Computed values

| compound | case | theory | remark | result |
|---|---|---|---|---|
| Si(110), with one H on each top Si atom | F atom (in F2HN, which has no bond to the surface; bonded to N; one of 2 alike) of reacted NF3 (split into F2HN (with H from the slab, with no bond to the surface) and F (on Si)), coverage 0.80 per nm² | r²SCAN on r²SCAN+rVV10 geometries | other products may be lower | Bader charge of F (ground state) -0.36 e |
| surface-fluorinated (-111)-oriented monoclinic HfO$_2$ (fluorine areal density 18.3 nm⁻²) | F atom (bonded to C; one of 3 alike) of intact adsorbed CF3COOH, θ = 0.76 nm⁻² | r²SCAN on r²SCAN+rVV10 geometries | the surface is metastable, as it has a lower form; a bond of the surface opens | Bader charge of F (ground state) -0.65 e; Bader charge of F (with the core hole, counting its charge) 0.08 e; adsorbate's gain of Bader electrons with the core hole (which overstates the charge transfer) 0.07 |